We ran r²SCAN+rVV10 on holmium-doped ZrO<sub>2</sub>, antipolar orthorhombic phase (Pbca), 12.5% of cation sites doped, 3.12% of oxygen sites vacant as compensation (cell and ions relaxed to zero stress, single Zr<sub>28</sub>Ho<sub>4</sub>O<sub>62</sub> SQS cell) and found that its ECN(Ho) is 6.8, its average first-shell bond length of Ho is 2.289 angstrom, its ECN(Zr) is 6.6, its average first-shell bond length of Zr is 2.141 angstrom, its ECN(O) is 3.4 and its average first-shell bond length of O is 2.153 angstrom.